compound; symmetry; case; method; density of states within about 0.2 eV of the Fermi level [states/eV per atom]
Cu2NiSn; Cmcm; +0.5% biaxial strain in the (001) plane; GGA-PBEsol; 0.463